{"compound": "Co2Si", "space_group": "Pnma", "system": "Ru substituting for Co (site 2 of 2), 1 in 16", "method": "rev-vdW-DF2", "mean density of states in a window of roughly ±0.4 eV centred on EF [states/eV per atom]": 0.985, "spin polarisation in the vicinity of the Fermi level [%]": -2.53, "net magnetic moment of the simulation cell (spin only) [Bohr magnetons]": 2.185, "largest single-site spin moment (m_max) [Bohr magnetons]": 0.240}
{"compound": "NbWS3Se", "space_group": "No. 156", "system": "point defect Sb_S (site 2 of 6), 1 out of 24", "method": "GFN1-xTB (tight binding)", "remark": "doubtful: the cells may differ in a second way, such as a distortion that only some of them made, so their differences needn't come from the stated change", "mean density of states in a window of roughly ±0.4 eV centred on EF [states/eV per atom]": 0.587}